First-principles data

[r²SCAN on r²SCAN+rVV10 geometries] (0001)-oriented β-Si3N4 with surface concentrations of 6.0 × 10¹⁴ NH2/cm² and 6.0 × 10¹⁴ NH/cm², N atom (in C6H23HfN6Ti; bonded to 2 H, Hf and Ti) of the adsorbed product of the step Hf-N-H* + Ti(NMe2)4 → Hf-N-Ti(NMe2)3* + HNMe2 (earlier: HfCl4 binds at N-H and loses Cl as HCl, then NH3 replaces the grafted group's Cl with NH2, releasing HCl (three times)), at a coverage of 0.67/nm² (remark: the product may have lower forms): ground-state q_Bader(N) = -1.41 e, net Bader charge of the core-ionized nitrogen atom, core-hole charge included = -1.29 e, adsorbate Bader electron gain in the core-hole state (overstates charge transfer) = 0.18